formula  symmetry  system  functional  remark  result
tetragonal GaSrY  P4/nmm  neutral yttrium on the strontium site (Y_Sr), periodic cell with 24 atoms  DFT-HSE06  -  density of states within about 0.4 eV of the Fermi level 0.376 states/eV per atom
rhombohedral CGe6Si7  R3  neutral oxygen interstitial defect (O_i), 28-atom supercell, elemental reference states  SevenNet-l3i5+D3(BJ) (machine-learned potential)  -  formation energy -2.05 eV
Ag2Pt3  -  slab cut parallel to the (0001) plane, ca. 12 Å thick, outermost platinum exchanged for ruthenium  HSE12s  -  magnetic moment 0.99 μB per atom
rhombohedral CoFeMn2  R3m  (11-20) facet, film 4.9 angstroms in thickness  DFT-r2SCAN  -  magnetic moment 3.18 μB per atom
rhombohedral AuCs3Rb2Sb2  R-3m  -  PET-OMAD-S (machine-learned potential)  -  elastic constant C44 4.33 GPa; highest zone-centre vibration of the computed cell 163.5 cm⁻¹; Poisson's ratio (Hill average) 0.294; longitudinal speed of sound in a polycrystal 2.209 km/s; transverse speed of sound in a polycrystal 1.194 km/s; elastic Debye temperature 114.9 K
Bi3SbSi6S18  P3  -  PET-MAD-S 1.6 (machine-learned potential)  -  formation energy -0.55 eV per atom
hexagonal Co6Ge6Sc  P6/mmm  (10-11) facet, film 11.3 angstroms in thickness  DFT (LDA)  doubtful: it includes the strain energy of another functional's geometry  surface energy 1.97 J/m²
cubic RhScZn4  F-43m  neutral missing scandium atom (v_Sc), 24-atom supercell, elemental reference states  r²SCAN+SOC  -  formation energy 4.20 eV
tetragonal Al2AsBP2  I-4m2  -  DFT-r2SCAN  -  hole mass (harmonic mean over directions) 0.303 m_e
monoclinic Al2GaP3  Pm  silicon atom occupying a phosphorus lattice site (Si_P) (site 4 of 6), 1 out of 12  DFT-HSE06  -  theoretical widest gap near the Fermi level 1.544 eV; theoretical gap between filled and empty levels 0.000 eV
CaMnCl4  P2/m  -  DFT-HSE06  doubtful: it includes the strain energy of another functional's geometry  formation energy -2.04 eV per atom
thortveitite (Sc2Si2O7)  C2/m  Gd substituting for Sc, 1 in 8  DFT-HSE06  doubtful: it includes the strain energy of another functional's geometry  substitution energy 0.18 eV
monoclinic PtSe4Ti  C2/m  2D sheet, 2-layer slab  HSE06+D3  -  ionization energy 5.76 eV
NbPd2  Immm  -  BLYP  doubtful: it includes the strain energy of another functional's geometry  formation energy -0.37 eV per atom
monoclinic Cu4Pd  C2/m  (010) facet, film 7.3 angstroms in thickness  MEAM (force field)  -  surface energy 1.49 J/m²
tetragonal CoK2O4Sn  I-4  neutral missing potassium atom (v_K) (site 2 of 2), periodic cell with 32 atoms  DFT-HSE06  -  theoretical widest gap near the Fermi level 1.954 eV; theoretical gap between filled and empty levels 0.000 eV; net spin moment of the cell 13 μB; largest spin moment on one atom 2.795 μB
Ga4TeSeS2  -  sheet  DFT-PBEsol  doubtful  ionization energy 5.57 eV
tetragonal C4TaTi4  I4/m  neutral carbon interstitial (C_i), periodic cell with 36 atoms  DFT-r2SCAN  -  largest shift of a host atom 0.088 Å
tetragonal IrNi8  I4/mmm  -  DFT-PBEsol  -  density of states within about 0.4 eV of the Fermi level 1.467 states/eV per atom; spin polarisation near the Fermi level -46.22 %; largest spin moment on one atom 0.731 μB
RbNa2P  Pmmn  -  PET-MAD-S 1.6 (machine-learned potential)  -  bulk modulus 18 GPa
monoclinic AsNa2Tl  P21/m  (010) facet, film 9.1 angstroms in thickness  HISS+SOC  -  electron affinity 2.82 eV
Ti4Mn3Rh  Pmmm  Re substituting for Mn (site 1 of 2), 1 in 12  DFT-r2SCAN  doubtful  lattice constant a 3.030 Å; lattice constant b 4.312 Å; lattice constant c 8.513 Å; mean distance from the doped site to its 8 nearest neighbours 2.619 Å; change in volume per atom 1.420 %
triclinic Cu4Pt5  P1  neutral missing platinum atom (v_Pt) (site 2 of 5), platinum-rich, 36 atoms/cell  PET-OMat-S (machine-learned potential)  -  formation energy 1.26 eV
Pd4Cu3Sn2  C2/m  -  DFT-r2SCAN  -  lattice constant a 8.264 Å; lattice constant b 4.077 Å; lattice constant c 8.200 Å; density 10.51 g/cm³; mean distance to the nearest neighbour 2.649 Å; β of the conventional cell 102.5 °
tetragonal IrMg2Si2  P4/mbm  (100) facet, film 9.3 angstroms in thickness  DFT-r2SCAN  -  theoretical band gap 0.00 eV
cubic CrRh7  Fm-3m  neutral rhodium on the chromium site (Rh_Cr), periodic cell with 32 atoms  DFT-r2SCAN  doubtful  density of states within about 0.4 eV of the Fermi level 1.146 states/eV per atom; spin polarisation near the Fermi level 8.89 %; net spin moment of the cell 3.949 μB; largest spin moment on one atom 2.900 μB
monoclinic AsRuTe  P21/c  (001) facet, film 5.9 angstroms in thickness  DFT-PBEsol  -  work function 4.80 eV
rhombohedral BaBi2Li4  R-3m  (10-11) facet, film 12.4 angstroms in thickness  DFT-PBEsol  -  ionization energy 3.16 eV
trigonal NbS3SeW  P3m1  bismuth atom occupying a sulfur lattice site (Bi_S) (site 2 of 6), 1 out of 24  rVV10  -  density of states within about 0.4 eV of the Fermi level 0.474 states/eV per atom
tetragonal NbSi2Zr2  P4/mbm  (101) facet, film 11.4 angstroms in thickness  HSEsol  -  work function 3.67 eV
orthorhombic CdHgSeTe  Pmc21  (110) facet, film 7.7 angstroms in thickness  DFT-HSE06  -  electron affinity 4.06 eV
orthorhombic AlBaPd2  Pmmn  (100) facet, film 4.3 angstroms in thickness  DFT-PBEsol  -  work function 3.23 eV